r²SCAN+rVV10 on rescaled rev-vdW-DF2 geometries gives Pd substituting for one W atom at a depth of 3.1 Å in Si-terminated tetragonal WSi2(112) (remark: the same calculation in rev-vdW-DF2 missed its lab check on pure metals) an E_sub (Pd replacing W, solid Pd and W as references) of 0.89 eV and a solute segregation energy (zero at the corresponding site 5.1 Å deep, negative where this site is more stable) of -0.57 eV.
LAK on r²SCAN geometries gives Zr-doped InP (F-43m, 6.1×10²⁰ cm⁻³, 3.12% of In sites substituted) (periodic array of neutral dopants, at the undoped r2SCAN+rVV10 lattice, site symmetry -42m, no spin-orbit coupling) (remark: the same calculation in HSE06 missed its lab check; another form is close in energy, and other methods may prefer it; other states lie between the host-like edges) a computed Eg(doped) − Eg(undoped), taken between host-like band edges of 0.139 eV.
PBEsol gives diffusion of the pair of substitutional Mg and a vacancy on Cu sites along the (211) twin boundary in θ-CuAl2 (remark: not checked against measurements; the defect's lowest form includes an antisite, and might come apart) an energy change on moving the defect from bulk CuAl2 to the boundary (negative if energetically favourable) of -0.92 eV.
r²SCAN+rVV10 gives the band of the bend of CH bonded to two C and Ru (the 3rd highest in wavenumber of 3 such; 5 modes per cell) at the reacting site before the step O-Ru(EtCp)* + N2H4 → O-Ru(NHNH2)* + EtCpH (earlier: Ru(EtCp)(dmpd) binds at O-H and loses dmpd as Hdmpd; dmpd = 2,4-dimethylpentadienyl) on SiO2(101) (α-cristobalite, 4.9 single silanols/nm²) (1.6 nm² cell) (remark: such values missed their lab check in r2SCAN+rVV10) a minimum harmonic wavenumber among the band's modes of 839 cm⁻¹ and a highest harmonic normal-mode frequency within the band of 913 cm⁻¹.
DD-PBE0 on HSE06 geometries predicts that a N atom occupying an O lattice site complexed with a Hf atom occupying an Y lattice site in cubic yttria (charge -1, spin 1/2, on the Y site with 6 O at a mean 2.28 Å, about C1 symmetry, nucleus: N with 1 Hf at 2.03 Å and 3 Y at 2.31 to 2.34 Å, part of the defect, 5.4 Å from the atom with the most spin) (remark: the sign means little, as η is near 1) has a ¹⁴N nuclear quadrupole coupling constant of -0.92 MHz.
ωB97X-V gives the transition state for the gas-phase protolysis reaction WHCl4 + H2 → WH2Cl3 + HCl (doublet path) a magnitude of the imaginary vibrational frequency of 787 cm⁻¹, a W–H bond length (additional bond between the reactants) of 1.99 Å, a W-H Mayer bond order (extra bond between the reactants) of 0.21, a Hirshfeld charge of the first reactant fragment of -0.08 e and a net spin population on the first reactant fragment of 0.99.
LDA predicts that tetragonal (P42/nmc) HfO2 with Gd on 12.5% of the cation sites and compensating vacancies on 3.12% of the O sites (clamped to the polar phase's (111) plane at 0% biaxial strain, in its own lowest orientation, one quasi-random Hf28Gd4O62 cell) (remark: the same calculation in r2SCAN+rVV10 missed its lab check; the tetragonal cell is distorted, and is tetragonal only on average) has an energy referenced to the polar Pca21 film of -21.8 meV per formula unit.
optB86b-vdW predicts that a bilayer of SnSSe (S-Sn-Se from the bottom) on GaSe sliding from AbbA BaC to AbbA CbA stacking (sites lettered from the bottom, anions in capitals, strained to a common lattice) (remark: not checked against measurements) has a lattice constant a of 3.762 Å, an electrostatic potential step change (top − bottom, in vacuum) of -19.2 mV and a 2D switchable OOP polarization (half the absolute change in dipole moment per area) of 0.085 pC/m.
rev-vdW-DF2//r²SCAN+rVV10 gives the reaction Al* + 3 F* + Htfac(g) → Al vacancy + AlF2(tfac)(g) + HF(g) (tfac = trifluoroacetylacetonate) at a top Al atom (originally bonded to 6 F) on α-AlF3(01-12) at its sixfold site (1.92 nm² cell) (remark: r2SCAN+rVV10 missed its lab check on which materials etch) an overall ΔE per removed atom of 3.93 eV.
r²SCAN with semicore states predicts that a Zn atom (bonded to 4 O at 1.85 to 2.03 Å) in amorphous gallium zinc oxide with an atomic Ga:Zn ratio of 1:1 (defect-free, quenched sample 3) (remark: such values missed their lab check; a learned potential made the glass) has a C_Q(⁶⁷Zn) of -25.1 MHz.
HSE06 ΔSCF on r²SCAN+rVV10 geometries predicts that a C atom (in C5CrO5; bonded to O and Cr; C-O 1.14 Å, C-Cr 1.93 Å; one of 4 alike) of the adsorbed product of the step Cr(CO)6 → Cr(CO)5* + CO on hydroxylated monoclinic HfO2(-111), with 2.3 terminal OH and 2.3 bridging OH per nm² (coverage 0.76 per nm²) (remark: its lab check passed, but had no case like this; the product may have lower forms; less sure, as electrons probably drifted into a level that the hole pulls down) has a C 1s BE (vs. E_vac of the adsorbate-free surface, one-point calibration to experiment) of 292.82 eV.
rev-vdW-DF2 predicts that the reaction of adsorbed cyclo[CH(O)CHCHCHCH] with adsorbed O to adsorbed cyclo[CCHCH(O)CHCH] and OH on Ir(100) (remark: this method missed its lab check; the barrier may be too low, as DFT didn't follow the whole path) has an activation energy relative to the separately adsorbed reactants of 1.23 eV.
HSE06 ΔSCF on r²SCAN+rVV10 geometries gives a surface Al atom (bonded to 4 O, and to Cl of the adsorbate; 1.0 Å below the adsorbate-free surface's top heavy atom) beside reacted BCl3 (split into BCl2 (on Al and O) and Cl (on Al)) on bare a-Al2O3 (coverage 0.90 per nm²) (remark: its lab check passed, but had no case like this; one small patch, and a learned potential made the glass; other products may be lower) an Al 2p3/2 binding energy shift relative to the substrate peak of 0.60 eV.
r²SCAN+rVV10 gives the reaction BH2* → BH* + H* (decomposition of an adsorbed fragment; the group's H moves to a surface C atom that is two bonds from its site) at two neighbouring top atoms (C-BH2 and bare C) on otherwise H-terminated (111) face of diamond (0.88 nm² cell) a ZPE correction to the activation barrier of -0.09 eV and a zero-point correction to the reaction energy of 0.03 eV.
RPBE//rev-vdW-DF2 predicts that the dissociation step SiH3CH3(ad) → CH3(ad) + SiH3(ad) on Ni/Si-terminated NiSi(111) precovered with 2.6 × 10¹⁴ Si atoms/cm² (1.16 nm² cell) (remark: the clean surface was searched harder than the layer; it binds differently on the clean surface) has a coverage-induced shift of the transition-state energy from its clean-surface value, both relative to the gas phase of 0.33 eV.
HSE06 predicts that the oxygen-vacancy–hydrogen complex near the interface of o-Hf0.5Zr0.5O2(100) grown on a-SiO2 (5.7 Å into the amorphous SiO2 from interface 1) (remark: one site in one model; a metastable level; the passivant doesn't stay bonded at the defect; its depth differs with its charge; this method missed its lab check) has a thermodynamic transition level (+2/+1) with respect to the valence band maximum of orthorhombic Hf0.5Zr0.5O2 of 1.03 eV.
r²SCAN ΔSCF gives an O atom (of a hydroxyl; neighbours Ga at 2.04 Å (which has 5 O), In at 2.19 Å (6 O), In at 2.27 Å (4 O); H at 0.983 Å; 0.98 Å from the defect) at interstitial H (charge -1; as a hydroxyl; nearest metals Ga at 2.5 Å, Ga at 2.6 Å, Ga at 2.6 Å, In at 2.8 Å and In at 2.8 Å) in amorphous 3:2:1 indium-gallium-zinc oxide (remark: a learned potential made the glass; it may ionize in a larger cell; metals trap two of the electrons, and in HSE06 such forms are almost never as stable as charge +1; includes a lasting rearrangement of the glass; without the cell's charged background, about 0.2 eV higher per unit of positive charge) an O 1s XPS binding energy shift vs. the mean over O atoms in the defect-free film of 1.71 eV.
G0W0@ωB97X-D3(BJ)//ωB97X-D3(BJ) predicts that gaseous Ru(allyl)Br(CO) (name: (allyl)bromo(carbonyl)ruthenium) (remark: not checked against measurements) has an EB of occupied level 19 (numbered from the HOMO, degenerate levels grouped) of 26.2 eV and an EB of occupied level 20 (numbered from the HOMO, degenerate levels grouped) of 34.5 eV.
r²SCAN+rVV10 gives a shorted capacitor of polar (Pca21) Hf0.5Zr0.5O2 (001) between VO2-ended SrVO3(001) electrodes (8 cation planes thick, ordered alloy, cubic perovskite SrVO3 strained to fit the film, abrupt single-domain model, polarization counted from cubic fluorite) (remark: not checked against measurements; the electrode is strained by up to 6.8%; an electrode reconstructed; sensitive to spin) an out-of-plane internal field E_int in the film (positive if parallel to the polarization) of 1.9 MV/cm.
PBEsol predicts that adsorbed atomic C on the (100) surface of TiN in Fm-3m (unreconstructed, with the step along [010], on the vicinal (501) surface with terraces 10.5 Å wide, one C per 8.4 Å of step) (remark: the same calculation in r2SCAN+rVV10 missed its lab check; the surface rearranges with the guest at the step, so a lower structure may exist) has an E_terrace − E_step (total energies at the most stable site of each kind, positive if the step is preferred) of 1.23 eV, a change in step formation energy per unit length when C moves from a terrace site to a step site of -146 meV/Å, a log10 of the step-to-terrace site occupancy ratio (most stable site of each, dilute Boltzmann estimate at 25 °C) of 20.7, a log10 of the step-to-terrace site occupancy ratio (most stable site of each, dilute Boltzmann estimate at 200 °C) of 13.1 and a log10 of the step-to-terrace site occupancy ratio (most stable site of each, dilute Boltzmann estimate at 400 °C) of 9.2.
LDA predicts that polar Pca2₁ Hf0.5Zr0.5O2 containing Sr on 3.12% of cation sites together with compensating O-site vacancies on 1.56% of O sites ((111) film at 0% biaxial strain, one quasi-random Zr16Hf15SrO63 cell, uniform polarization reversal through the tetragonal structure) (remark: the same calculation in r2SCAN+rVV10 missed its lab check; real films switch at far lower fields) has a forward-switching intrinsic Ec, from the steepest gradient of the energy–polarization path of 10.1 MV/cm and an intrinsic coercive field from the maximum slope of the switching path, backward of 7.9 MV/cm.
RPBE predicts that Mg at the coincidence boundary between Cu (111) and hexagonal wurtzite AlN (000-1) terminated by N (one solute atom per 0.72 nm², matched at 13:9 surface cells, rotated by 13.9°, AlN strained by -2.2% and -2.2%) (remark: the same calculation in r2SCAN missed its lab check; an idealized interface, with no sites tried inside the AlN; the cell's two interfaces act on each other across the thin layer; the fracture surfaces are metastable; the conductor would break within itself first; includes a transfer of charge that parted faces wouldn't have) has a Rice-Wang change in work of separation per solute atom, solute on the AlN fracture surface (negative if embrittling) of -1.90 eV.
r²SCAN ΔSCF on r²SCAN+rVV10 geometries predicts that a C atom (bonded to O and Mo; one of 5 alike) of intact adsorbed Mo(CO)6 on pristine GaN(10-10) (coverage 1.01 per nm²) (remark: its lab check passed, but had no case like this; less sure, as electrons probably drifted into a level that the hole pulls down) has a C 1s BE (vs. E_vac of the adsorbate-free surface, one-point calibration to experiment) of 292.00 eV.
r²SCAN+rVV10//rev-vdW-DF2 gives the SiH2CH3–H bond-breaking step SiH3CH3* → SiH2CH3* + H* on Si-terminated CoSi2(111) with 3.6 CO nm⁻² preadsorbed (1.12 nm² cell) (remark: the same calculation in rev-vdW-DF2 missed its lab check on clean surfaces' barriers) an activation barrier relative to the adsorbed reactant of 0.52 eV, a transition-state energy relative to the separately adsorbed products of 1.32 eV and a coverage-induced shift of the transition-state energy from its clean-surface value, both relative to the gas phase of 0.20 eV.
RPBE//rev-vdW-DF2 predicts that *N(CH3)3 → *CH3N(CH2)CH3 + *H on the Al/Ru-terminated RuAl(110) facet (remark: not checked against measurements) has an energy of reaction with all species adsorbed separately of -0.03 eV.
DD-RSH-CAM predicts that a Cr atom occupying a Zn lattice site in MgZnO2 in #26 (an ordered alloy) (remark: less sure for a partly filled d or f shell; the host's gap may be too wide; this method missed its lab check) has a (+1/+2) charge transition level above the VBM of 2.20 eV, a (+1/+2) charge transition level below the CBM of 3.53 eV, a (0/+1) charge transition level above the VBM of 4.37 eV and a (0/+1) charge transition level below the CBM of 1.36 eV.
r²SCAN+rVV10 gives a stack of two α-In2Se3-type In2S3 quintuple layers in the AcBbA BcCaB configuration with their tetrahedrally coordinated sides toward the van der Waals gap (under a vertical pressure of 2 GPa, sites lettered from the bottom, anions in capitals) (remark: not checked against measurements; a layer's own planes slip at some shifts, so it may keep its form only by symmetry) a VBM vs. upper vacuum level (at 0.29 of Γ→M) of -7.410 eV, a contribution of layer 1 from the bottom to the valence band maximum of 100 %, a contribution of layer 2 from the bottom to the valence band maximum of 0.00 %, a CBM energy at the Γ point referenced to the top-surface vacuum level of -6.015 eV, a share of the CBM partial charge density in layer 1 from the bottom of 46 % and a share of the CBM partial charge density in layer 2 from the bottom of 54 %.
r2SCAN predicts that an O atom (bonded to 3 In and 1 Ga; 3.51 Å from the defect) at an O vacancy holding one H (charge +1; as H on metal; the missing O was bonded to 3 In; nearest metals In at 2.2 Å, In at 2.5 Å, In at 2.6 Å, In at 2.8 Å and Ga at 3.0 Å) in amorphous In-Ga oxide (In:Ga = 3:1) (remark: such values missed their lab check; a learned potential made the glass) has a ¹⁷O quadrupole coupling C_Q (eQV_zz/h) of 2.17 MHz and an EFG asymmetry parameter η of 0.64.
HSE06 on r²SCAN geometries predicts that an O atom (bonded to 4 In; 3.93 Å from the defect) at interstitial H (charge -1; as a hydroxyl; nearest metals In at 2.5 Å, In at 2.6 Å, In at 2.7 Å, In at 2.8 Å and In at 2.9 Å) in In2O3 in the amorphous phase (remark: such values missed their lab check; a learned potential made the glass; it may ionize in a larger cell; metals trap two of the electrons, and in HSE06 such forms are almost never as stable as charge +1; includes a lasting rearrangement of the glass) has a ¹⁷O quadrupole coupling C_Q (eQV_zz/h) of 1.73 MHz.
transition-state theory with Eckart tunneling on ωB97M-V//ωB97X-D3(BJ) gives the gas-phase ligand exchange ZrH2F2 + SiH4 → ZrH3F + SiH3F (remark: not checked against measurements) a high-pressure-limit log₁₀(reaction efficiency per collision) at 100 °C of -18.4, a high-pressure-limit log₁₀(reaction efficiency per collision) at 200 °C of -15.4, a high-pressure-limit log₁₀(reaction efficiency per collision) at 300 °C of -13.4 and a high-pressure-limit log₁₀(reaction efficiency per collision) at 400 °C of -12.0.
r²SCAN+rVV10 predicts that a stack of α-In2Se3 (fourfold side up), α-In2Se3 (fourfold side down) and α-In2Se3 (fourfold side down) (bottom to top) in AcBbA CaAbC BcCaB stacking (sites lettered from the bottom, anions in capitals) (remark: not checked against measurements; rough, as the gap is nearly or fully closed) has a VBM vs. upper vacuum level (at 0.30 of Γ→M) of -6.706 eV, a contribution of layer 1 from the bottom to the valence band maximum of 0.00 %, a contribution of layer 2 from the bottom to the valence band maximum of 0.00 %, a contribution of layer 3 from the bottom to the valence band maximum of 100 %, a CBM energy at the Γ point referenced to the top-surface vacuum level of -6.689 eV and a share of the CBM partial charge density in layer 1 from the bottom of 44 %.
r²SCAN-D4/SMD//B3LYP-D4 gives the aqueous cleavage of the Si-Si bond of SiF3-SiF3 (a cluster model of silicon) by F⁻ (3 further explicit waters, etchant at 1 mol/L, associative path) (remark: this method missed its lab check) a Gibbs energy change ΔG for forming the prereaction complex from the separated reactants at 25 °C of 10.7 kJ mol⁻¹, a ΔG(INT1, adduct) at 25 °C relative to separated reactants of -48.9 kJ mol⁻¹, a ΔG‡ of TS2 measured from the separated reactants at 25 °C (Si–F formation with 3 H transfers) of -35.9 kJ mol⁻¹, a relative free energy at 25 °C of the adduct formed as the second intermediate, with the sum of the isolated reactants set to zero of -74.6 kJ mol⁻¹, a Gibbs energy of the third transition state relative to the separated reactants, Si-Si breaks, 25 °C of -20.7 kJ mol⁻¹ and an INT3 free energy at 25 °C referenced to infinitely separated reactants (after bond scission, with a new group on the reaction center) of -37.1 kJ mol⁻¹.